Calculated properties

Crystal & Symmetry & Case & Theory & Remark & Result \\
\hline
CuPt-ordered GaAlAs$_{2}$ & R3m & - & r2SCANh & - & calculated least direct gap 1.86 eV; calculated band gap with spin-orbit coupling 1.75 eV; density 4.51 g/cm³; energy above competing phases 4 meV/atom \\
ScSbO$_{3}$ & R-3 & - & HSE06 & - & calculated least direct gap 4.92 eV \\
Ba$_{2}$CdSbP & Cmc2$_{1}$ & H$_{\mathrm{i}}$ defect & r2SCAN+rVV10 & may include the filling of a band & binding energy of one added H atom -0.52 eV \\
layered Li$_{2}$MnO$_{3}$ & C2/m & - & r2SCAN+rVV10 & - & bulk modulus 131 GPa \\
Cu$_{2}$NiSi & P-3m1 & - & r2SCAN & - & net moment 0.00 μB/atom \\
MgAl28O42 & R3 & - & GW (G0W0@r2SCAN) & - & calculated band gap 4.30 eV \\
LaAg$_{2}$AlS$_{4}$ & I222 & - & r2SCAN+rVV10 & - & energy of formation -1.23 eV/atom \\
BeWO$_{4}$ & Pm-3n & - & HSE06 & - & calculated least direct gap 6.20 eV \\